Task: estimate the HSE06 (partly with r2SCAN force constants) + T-matrix and Boltzmann transport result for Ge on Sb's site in AlSb (F-43m) (charge -1, no free-carrier scattering, 1e20 defects/cm³) (remark: the same calculation in r2SCAN missed its lab check on dopants that give free carriers).
Answer: phonon thermal conductivity at 300 K with the defect's mass mismatch but unchanged force constants 45.4 W/(m K)